Ti₃MoAl₈ (space group No. 44) by PBE => density of electronic states g(E) within roughly 0.4 eV on either side of the Fermi level 0.560 states/eV per atom
MgHg₂, thin (001)-oriented layer, around 14 Å in thickness, indices relative to the ordered structure's axes, outermost Hg exchanged for Ag by r2SCAN => work function φ 4.07 eV
Cd₃Ag₃Sn₂ (space group No. 25) by WC => calculated band gap 0.00 eV
Zn6Se2STe3 (space group P31m) by Stillinger-Weber (force field) => bulk elastic modulus 84 GPa
MgZnO2 (space group P3m1), Cu substituting for Zn (site 1 of 2), 1 in 8 by PBE+D3(BJ) (remark: doubtful: it includes the strain energy of another functional's geometry) => substitution energy E_sub 2.82 eV
PdAuAg₂ (space group No. 25) by PBEsol => density of electronic states g(E) within roughly 0.4 eV on either side of the Fermi level 0.338 states/eV per atom
InGaSe2 (space group R3m) by HSE06@PBE => calculated smallest direct gap 0.947 eV
γ-TiCu, (001) face, 11.7 Å slab by PBE (remark: doubtful: it includes the strain energy of another functional's geometry) => specific surface energy 2.50 J m⁻²
BeNi (space group Pm-3m), (110) surface, 11.0 Å film by LDA (remark: doubtful: it includes the strain energy of another functional's geometry) => specific surface energy 2.75 J m⁻²
GaLuO₃ (space group No. 8) by r2SCAN => electron effective mass 0.33 m_e
Cu₃Al₂ (space group No. 12), (001) face, 10.3 Å slab by PBEsol => density of electronic states g(E) within roughly 0.2 eV on either side of the Fermi level 0.319 states/eV per atom
ordered In₀.₇₅Ga₀.₂₅Se₀.₇₅S₀.₂₅ (space group No. 6) by PBE+D3(BJ) => atomic volume 27.3 Å3/atom
ordered Cd₀.₅Zn₀.₅Se (space group No. 160), (112̄0) face, 4.2 Å slab by r2SCAN => electron affinity χ 3.60 eV
MnFeCo₂ (space group No. 44) by PBE => density of electronic states g(E) within roughly 0.2 eV on either side of the Fermi level 0.789 states/eV per atom, average electron speed at the Fermi level 3.192 10⁵ m/s, spin polarization around the Fermi energy 9.05 %, largest local magnetic moment (spin contribution) 2.756 μ_B
BaCa₂S₃ (space group No. 164), (112̄0) face, 4.1 Å slab by PET-OMat-S (machine-learned potential) => specific surface energy 0.56 J m⁻²
AgAl (space group P-3m1), (10-10) surface, 5.1 Å film by PBE (remark: doubtful) => density of electronic states g(E) within roughly 0.2 eV on either side of the Fermi level 0.388 states/eV per atom